DFT results

[r2SCAN, harmonic] TaIrSr2O6 (P2_1/c): lowest optical phonon at Γ (negative if imaginary) by r2SCAN = 75 cm⁻¹, highest phonon at Γ without the LO shift by r2SCAN = 838 cm⁻¹, lowest phonon among the waves that double the cell (negative if imaginary) by r2SCAN = 51 cm⁻¹, most imaginary phonon (negative, or 0 if there is none) by r2SCAN = 0 cm⁻¹, top of the phonon spectrum by r2SCAN = 840 cm⁻¹, mean phonon frequency by r2SCAN = 324 cm⁻¹
[r2SCAN, harmonic] rock-salt NbC (Fm-3m): lowest optical phonon at Γ (negative if imaginary) by r2SCAN = 512 cm⁻¹, highest phonon at Γ without the LO shift by r2SCAN = 512 cm⁻¹, lowest phonon among the waves that double the cell (negative if imaginary) by r2SCAN = 87 cm⁻¹, most imaginary phonon (negative, or 0 if there is none) by r2SCAN = 0 cm⁻¹, top of the phonon spectrum by r2SCAN = 649 cm⁻¹, mean phonon frequency by r2SCAN = 376 cm⁻¹ [measured: zone-centre TO phonon 17 THz, or 567 cm⁻¹ (zone-centre optical mode, TO and LO not distinguished)]
[r2SCAN, harmonic] NiAs-type magnesium selenide: lowest optical phonon at Γ (negative if imaginary) by r2SCAN = 125 cm⁻¹, highest phonon at Γ without the LO shift by r2SCAN = 374 cm⁻¹, lowest phonon among the waves that double the cell (negative if imaginary) by r2SCAN = 70 cm⁻¹, most imaginary phonon (negative, or 0 if there is none) by r2SCAN = 0 cm⁻¹, top of the phonon spectrum by r2SCAN = 374 cm⁻¹, mean phonon frequency by r2SCAN = 174 cm⁻¹
[r2SCAN, harmonic] Ca18Mg5PtO24 (P-1): lowest optical phonon at Γ (negative if imaginary) by r2SCAN = 86 cm⁻¹, highest phonon at Γ without the LO shift by r2SCAN = 566 cm⁻¹, lowest phonon among the waves that double the cell (negative if imaginary) by r2SCAN = 68 cm⁻¹, most imaginary phonon (negative, or 0 if there is none) by r2SCAN = 0 cm⁻¹, top of the phonon spectrum by r2SCAN = 609 cm⁻¹, mean phonon frequency by r2SCAN = 304 cm⁻¹